Ge₂MgPdRu (#119) was studied in GGA-PBEsol, where its calculated VBM–CBM gap equals 0.00 eV.

Within HSE, Mg₃S₂Se (#115) is found to have a calculated VBM–CBM gap of 3.92 eV.

Within HSEsol, FOP (#92) is found to have a calculated VBM–CBM gap of 3.68 eV.

Within LDA, HRbSeZn (#166) is found to have a calculated VBM–CBM gap of 1.78 eV.

AuCl₃ (gold(III) chloride) (#14) (shear strain of +3% between the [001] and [010] directions) was studied in r²SCAN+D3(BJ), where its calculated VBM–CBM gap equals 1.38 eV.

Within MVS, C₂Ge₃Pb (#156) is found to have a calculated VBM–CBM gap of 0.00 eV.

Within GGA-PBEsol, Ag₂S₂TeTi (#36) is found to have a calculated VBM–CBM gap of 0.55 eV.

Within GGA-PBEsol, NiPd₂Si₈Ti₅ (#6) (biaxial ε∥ = +1%, (001) plane) is found to have a calculated VBM–CBM gap of 0.00 eV.